A Zn atom (bonded to 4 O; 3.90 Å from the defect) (the lower in shift of 2 such) at an O vacancy with one H 3.5 Å away (charge -1; as H on metal; the missing O was bonded to 1 In and 3 Zn; the metals nearest to the vacant site are Zn at 1.5 Å, Zn at 2.0 Å, Zn at 2.1 Å, In at 2.1 Å and In at 3.5 Å) in amorphous In-Zn oxide (In:Zn = 1:3) was studied in DFT (r2SCAN) (remark: not checked against measurements; a learned potential made the glass; it may ionize in a larger cell; metals trap two of the electrons, and in HSE06 such forms are almost never as stable as charge +1; without the cell's charged background, about 0.2 eV higher per unit of positive charge; with the core hole its sign may differ), where its Zn 1s binding energy shift in the initial-state approximation, relative to the Zn mean in the pristine film equals -0.26 eV and its initial-state ΔBE(Zn 1s) vs. the same atom without the defect equals -0.06 eV. Within DFT (r2SCAN), a Zn atom (bonded to 4 O; 3.73 Å from the defect) at an O vacancy (charge 0; the missing O was bonded to 2 In and 2 Zn; nearest metals In at 1.2 Å, Zn at 2.0 Å, In at 2.5 Å, Zn at 2.7 Å and Zn at 3.6 Å) in amorphous In-Zn oxide (In:Zn = 1:5) (remark: not checked against measurements; a learned potential made the glass; with the core hole its sign may differ) is found to have a Zn 1s binding energy shift in the initial-state approximation, relative to the Zn mean in the pristine film of -0.19 eV and an initial-state ΔBE(Zn 1s) vs. the same atom without the defect of 0.00 eV. Within DFT (r2SCAN), a Zn atom (bonded to 4 O; 3.84 Å from the defect) at interstitial H (charge -1; as H on metal; nearest metals Zn at 1.7 Å, Ga at 1.8 Å, In at 2.6 Å, Ga at 3.0 Å and Zn at 3.0 Å) in amorphous indium gallium zinc oxide with an atomic ratio of In:Ga:Zn = 2:1:3 (remark: not checked against measurements; a learned potential made the glass; usually not the lowest form at this charge; without the cell's charged background, about 0.2 eV higher per unit of positive charge; with the core hole its sign may differ) is found to have a Zn 1s binding energy shift in the initial-state approximation, relative to the Zn mean in the pristine film of -0.40 eV and an initial-state ΔBE(Zn 1s) vs. the same atom without the defect of 0.02 eV. Within DFT (r2SCAN), a Zn atom (bonded to 4 O; 3.53 Å from the defect) at an O vacancy (charge +2; the missing O was bonded to 2 Ga and 1 Zn; nearest metals Ga at 1.9 Å, Zn at 2.3 Å, Ga at 2.6 Å, Zn at 3.2 Å and Zn at 3.2 Å) in amorphous indium gallium zinc oxide with an atomic ratio of In:Ga:Zn = 1:2:1 (remark: not checked against measurements; a learned potential made the glass; without the cell's charged background, about 0.2 eV higher per unit of positive charge; with the core hole its sign may differ) is found to have a Zn 1s binding energy shift in the initial-state approximation, relative to the Zn mean in the pristine film of 0.23 eV and an initial-state ΔBE(Zn 1s) vs. the same atom without the defect of 0.13 eV. Within DFT (r2SCAN), a Zn atom (bonded to 3 O; to 4 O without the defect; 2.75 Å from the defect) at an O vacancy (charge 0; the missing O was bonded to 1 Ga and 3 Zn; nearest metals Ga at 1.6 Å, Zn at 1.7 Å, Zn at 2.6 Å, Zn at 2.8 Å and Ga at 3.2 Å) in amorphous Ga-Zn oxide (Ga:Zn = 1:5) (remark: not checked against measurements; a learned potential made the glass; with the core hole its sign may differ) is found to have a Zn 1s binding energy shift in the initial-state approximation, relative to the Zn mean in the pristine film of 0.70 eV and an initial-state ΔBE(Zn 1s) vs. the same atom without the defect of 0.41 eV. A Zn atom (bonded to 4 O; 2.42 Å from the defect) at an O vacancy holding one H (charge +1; as H on metal; the missing O was bonded to 2 Ga and 1 Zn; nearest metals Ga at 1.8 Å, Ga at 2.2 Å, Zn at 2.4 Å, Ga at 2.9 Å and Ga at 3.1 Å) in gallium zinc oxide (amorphous, 5 Ga per 1 Zn) was studied in DFT (r2SCAN) (remark: not checked against measurements; a learned potential made the glass; without the cell's charged background, about 0.2 eV higher per unit of positive charge; with the core hole its sign may differ), where its Zn 1s binding energy shift in the initial-state approximation, relative to the Zn mean in the pristine film equals 0.04 eV and its initial-state ΔBE(Zn 1s) vs. the same atom without the defect equals 0.43 eV. A Zn atom (bonded to 4 O; 2.37 Å from the defect) at interstitial H (charge -1; as a hydroxyl; nearest metals Zn at 2.4 Å, Zn at 2.4 Å, Ga at 2.6 Å, In at 2.7 Å and Ga at 3.0 Å) in amorphous indium gallium zinc oxide with an atomic ratio of In:Ga:Zn = 1:3:6 was studied in DFT (r2SCAN) (remark: not checked against measurements; a learned potential made the glass; metals trap two of the electrons, and in HSE06 such forms are almost never as stable as charge +1; includes a lasting rearrangement of the glass; without the cell's charged background, about 0.2 eV higher per unit of positive charge; with the core hole its sign may differ), where its Zn 1s binding energy shift in the initial-state approximation, relative to the Zn mean in the pristine film equals 0.31 eV and its initial-state ΔBE(Zn 1s) vs. the same atom without the defect equals 0.00 eV. Within DFT (r2SCAN), a Zn atom (with a share of the trapped electrons; neighbours O at 1.90, 2.07 and 2.13 Å; nearest metal In at 2.56 Å; 3.78 Å from the defect) at interstitial H (charge -1; as a hydroxyl; nearest metals Zn at 2.5 Å, Zn at 2.7 Å, In at 2.7 Å, In at 3.0 Å and In at 3.0 Å) in amorphous In-Zn oxide (In:Zn = 2:1) (remark: not checked against measurements; a learned potential made the glass; the structure isn't a minimum in HSE06; it may ionize in a larger cell; metals trap two of the electrons, and in HSE06 such forms are almost never as stable as charge +1; includes a lasting rearrangement of the glass; without the cell's charged background, about 0.2 eV higher per unit of positive charge; with the core hole its sign may differ) is found to have a Zn 1s binding energy shift in the initial-state approximation, relative to the Zn mean in the pristine film of 0.53 eV and an initial-state ΔBE(Zn 1s) vs. the same atom without the defect of 0.27 eV. Within DFT (r2SCAN), a Zn atom (bonded to 4 O; to 5 O without the defect; 3.78 Å from the defect) at interstitial H (charge -1; as H on metal; nearest metals Ga at 1.5 Å, Zn at 2.1 Å, Ga at 2.7 Å, Zn at 2.9 Å and Ga at 3.1 Å) in gallium zinc oxide (amorphous, 1 Ga per 1 Zn) (remark: not checked against measurements; a learned potential made the glass; usually not the lowest form at this charge; without the cell's charged background, about 0.2 eV higher per unit of positive charge; with the core hole its sign may differ) is found to have a Zn 1s binding energy shift in the initial-state approximation, relative to the Zn mean in the pristine film of 0.23 eV and an initial-state ΔBE(Zn 1s) vs. the same atom without the defect of 0.09 eV. Within DFT (r2SCAN), a Zn atom (bonded to 4 O; 3.33 Å from the defect) at an O vacancy holding one H (charge +1; as H on metal; the missing O was bonded to 1 In, 1 Ga and 1 Zn; nearest metals Ga at 1.7 Å, In at 2.3 Å, Zn at 2.4 Å, In at 3.3 Å and Zn at 3.3 Å) in amorphous indium gallium zinc oxide with an atomic ratio of In:Ga:Zn = 2:1:2 (remark: not checked against measurements; a learned potential made the glass; without the cell's charged background, about 0.2 eV higher per unit of positive charge; with the core hole its sign may differ) is found to have a Zn 1s binding energy shift in the initial-state approximation, relative to the Zn mean in the pristine film of -0.15 eV and an initial-state ΔBE(Zn 1s) vs. the same atom without the defect of -0.37 eV.